GW (G₀W₀@PBE) run on AlB5N6 (P3m1, No. 156), -3.6% (10-10) biaxial strain, out-of-plane dimension fixed finished: calculated Eg = 4.85 eV
r2SCAN run on ordered Hf0.75Zr0.25Ru (Pmmm, No. 47) finished: calculated Eg = 0.00 eV